Calculated properties

PBEsol+DMFT run on trigonal Ti2ZrTe6 [P-31m, trigonal] finished: calculated band gap = 0.00 eV
PBEsol run on tetragonal PtTi2 [I4/mmm, tetragonal] finished: calculated band gap = 0.00 eV
r2SCAN+rVV10 run on orthorhombic Zn2AuNiSr [Cmcm, orthorhombic] finished: calculated band gap = 0.00 eV
HSE06 run on cubic ordered Mg0.25Zn0.75Se [P-43m, cubic] finished: calculated band gap = 2.60 eV